DFT results

Ni2Cu4SnSb7 (space group Pm) | mBEEF | calculated band gap: 0.00 eV
RhCo3Ag3Cu (space group P-4m2, no. 115), biaxially strained by -0.75% in the (110) plane | PBEsol+DMFT | calculated band gap: 0.00 eV